Crystal, Space group, System, Functional, Remark, Result
monoclinic Y2ScAlO6, No. 14, -, DFT-r2SCAN, -, hole mass (harmonic mean over directions) 1.079 m_e
tetragonal ScPt2Zn, No. 119, "(1 0 0)-oriented surface, 7.6 Å thick", WC, -, density of states within about 0.2 eV of the Fermi level 0.547 states/eV per atom
tetragonal Pt3Al, No. 127, "W incorporated on the Pt sublattice (WPt) (site 3 of 3), 1 out of 24", DFT-r2SCAN, -, substitution energy 1.39 eV
trigonal Ta2WSe4Te2, No. 156, "As incorporated on the Se sublattice (AsSe) (site 2 of 4), 1 out of 16", DFT-HSE06, doubtful: it includes the strain energy of another functional's geometry, substitution energy 1.68 eV
ZrNb2CrC4, R3m, -, PET-OMat-S (machine-learned potential), -, lowest optical phonon at the zone centre (negative if imaginary) 108.3 cm⁻¹
tetragonal Zr3Au2In, No. 123, "neutral missing Zr atom (VZr) (next to 8 Au and 4 Zr), 24-atom supercell, referenced to the pure elements", DFT-r2SCAN, -, formation energy 2.01 eV
rhombohedral Sc2PbHfO6, No. 146, "Cd incorporated on the Sc sublattice (CdSc) (site 2 of 2), 1 out of 8", DFT-HSE06, -, computed widest gap near the Fermi level 2.898 eV; computed gap between filled and empty levels 0.929 eV; net spin moment of the cell 1 μB; largest spin moment on one atom 0.181 μB
SnSi7Ge8, P3m1, "neutral O interstitial, 32-atom cell", mBEEF, -, computed widest gap near the Fermi level 0.647 eV; computed gap between filled and empty levels 0.647 eV
rhombohedral Sc2In2S, No. 166, "(11-20)-oriented surface, 3.5 Å thick", DFT-PBEsol, -, density of states within about 0.2 eV of the Fermi level 1.043 states/eV per atom
MnCoSi2, C2/m, -, DFT-r2SCAN, -, density of states within about 0.4 eV of the Fermi level 0.267 states/eV per atom; shear modulus (Hill average) 125.2 GPa; Young's modulus (Hill average) 322.1 GPa; Poisson's ratio (Hill average) 0.286; longitudinal speed of sound in a polycrystal 7.826 km/s; transverse speed of sound in a polycrystal 4.281 km/s
rhombohedral BaReF6, No. 166, "Mn incorporated on the Re sublattice (MnRe), 1 out of 8", DD-r²SCANH, doubtful, computed widest gap near the Fermi level 4.623 eV
Ta2AlC MAX phase, -, "Cd incorporated on the Al sublattice (CdAl), 1 out of 8", SevenNet-0 (machine-learned potential), -, substitution energy 1.06 eV
hexagonal Zr2PdAl3, No. 194, "Au incorporated on the Pd sublattice (AuPd), 1 out of 6", DFT-r2SCAN, -, density of states within about 0.4 eV of the Fermi level 0.792 states/eV per atom
tetragonal YZnRhGe2, No. 119, "neutral missing Zn atom (VZn), 25-atom simulation cell", DFT-PBEsol, -, density of states within about 0.4 eV of the Fermi level 0.528 states/eV per atom
Cs2GeCl4Br2, I4/mmm, "(101) surface, 11.9 Å film", DFT-r2SCAN, -, electron affinity 4.33 eV
orthorhombic CoNi3Cu2Al6, No. 38, "neutral Al-on-Ni antisite (AlNi) (site 1 of 3), 24-atom supercell, referenced to the pure elements", DFT-PBEsol, -, formation energy 1.87 eV
monoclinic SnPtS2Se2, No. 8, "nanosheet, 4 monolayers", rVV10, -, cleavage energy 0.45 J/m²
tetragonal Fe4AlSi3, No. 123, "neutral missing Fe atom (VFe), 32-atom simulation cell", MS1, -, density of states within about 0.4 eV of the Fermi level 0.315 states/eV per atom
BiAlO3, Pnma, "(100) surface, 5.4 Å film", DFT-HSE06, -, computed band gap 4.31 eV
orthorhombic BeZnSe2, No. 26, "(0 1 0)-oriented surface, 6.6 Å thick", r²SCAN+D3(BJ), -, electron affinity 2.87 eV
tetragonal TaAu4, No. 139, -, DFT-r2SCAN, -, lattice constant a 2.927 Å; lattice constant c 20.38 Å; density 18.43 g/cm³; mean distance to the nearest neighbour 2.882 Å; shortest distance between two atoms 2.855 Å
tetragonal FrLiPo, No. 129, "neutral H interstitial (H_i), 24-atom simulation cell", DFT-r2SCAN, -, largest shift of a host atom 0.049 Å
hexagonal BaPd6Si4, No. 187, "neutral Si self-interstitial (Si_i), 33-atom simulation cell", DFT-PBEsol, -, density of states within about 0.4 eV of the Fermi level 0.402 states/eV per atom
tetragonal CoAu2Zn5, No. 139, "(1 0 0)-oriented surface, 7.9 Å thick", DFT-r2SCAN, -, surface energy 1.20 J/m²
monoclinic Zr2TiSe3Te3, No. 8, "nanosheet, 2 monolayers", r²SCAN+D3(BJ), -, work function 5.11 eV
orthorhombic Ba2Sr2Se3Te, No. 47, -, DFT (LDA), -, shear modulus (Hill average) 25.74 GPa; Young's modulus (Hill average) 64.78 GPa; Poisson's ratio (Hill average) 0.259; longitudinal speed of sound in a polycrystal 3.957 km/s; transverse speed of sound in a polycrystal 2.258 km/s; elastic Debye temperature 231.8 K
trigonal ZrW2CrMo2N6, No. 149, -, DFT (LDA), -, density of states within about 0.4 eV of the Fermi level 0.491 states/eV per atom
Pd8AuZn2, C2/m, "(100) surface, 13.1 Å film", HISS, -, work function 4.73 eV
Mg2Cd3Se2Te3, Imm2, "(010) surface, 8.9 Å film", DFT-HSE06, -, electron affinity 3.72 eV
magnesium metasilicate perovskite, -, "Mo incorporated on the Mg sublattice (MoMg), 1 out of 8", AM05, -, net spin moment of the cell 2 μB; largest spin moment on one atom 1.594 μB
monoclinic RuRhCoNi2, No. 8, -, DFT-PBEsol, -, density of states within about 0.4 eV of the Fermi level 1.492 states/eV per atom; spin polarisation near the Fermi level -10.61 %; largest spin moment on one atom 0.957 μB; energy of mixing from RuRhCo3 and RuRhNi3 in the Cm structure 13.24 meV/atom
orthorhombic In3Te, No. 62, "(1 1 0)-oriented surface, 8.8 Å thick", WC, doubtful, density of states within about 0.2 eV of the Fermi level 0.246 states/eV per atom